First-principles data

* Zr2Ti3NbN6 (P3m1), Sn dopant on a Zr site (SnZr) (site 1 of 2), 1 in 8: DFT (LDA) (remark: doubtful: it includes the strain energy of another functional's geometry) substitution energy 6.80 eV
* Ta19MoNb4C12 (P3m1): DFT-r2SCAN density of states within about 0.4 eV of the Fermi level 0.285 states/eV per atom